{"compound": "Al2 Ni1 Pt1", "space_group": "Fm-3m", "method": "hybrid DFT (HSE06)", "E_form [eV per atom]": -0.96}
{"compound": "Au1 Bi1 In2 Se2", "space_group": "I-4m2", "method": "DFT (r2SCAN)", "crystallographic density Dx [g/cc]": 7.067, "average nearest-neighbor distance [angstrom]": 2.687, "a [angstrom]": 4.501, "average nearest-neighbor distance at the 4-coordinate Au site [angstrom]": 2.623}